crystal	space group	functional	remark	density [g/cm³]	measured
La2Pt4InSb3	P-4m2, #115	r2SCAN meta-GGA	-	11.2	-
Pd3AgZn4	Pmmm	r2SCAN meta-GGA	-	10	-
MgV3O(PO4)3	P21	r²SCAN+U	-	3.31	-
Ba3AgN	P63/mmc, #194	r²SCAN+rVV10	elastically unstable	5.30	-
UCuP2	I4/mmm, #139	r2SCAN meta-GGA	-	8.86	UCuP2 (tetragonal): density 9.01 g/cm³
Sn2MoO6	P321, #150	r²SCAN+U	-	6.72	-
Sr2Ag3Zn	Fmmm, #69	r2SCAN meta-GGA	-	5.92	-
Y3Co7Si2	R-3m, #166	r2SCAN meta-GGA	-	6.99	-